Computed values

r2SCAN+rVV10 gives CrNb2S6 (No. 12) a theoretical layer band gap of 0.00 eV.